First-principles data

We ran DFT (PBEsol) on PdInSb [No. 129] and found that its bulk modulus is 93 GPa.